Computed values

Compound & Symmetry & Theory & Electron-phonon coupling strength & Proportion of the total e-ph coupling strength λ carried by the three lowest-lying branches [%] & SC transition temperature (Tc) [K] & Anisotropic Tc [K] & γ (with electron-phonon mass enhancement) [mJ/(K² mol of formula units)] & Total DOS at the Fermi level (both spins) [per eV per atom] \\
\hline
Cu7Al & Fm-3m & r2SCAN & 0.18 & 22 & 0.00 & 0.00 & 6.1 & 0.27 \\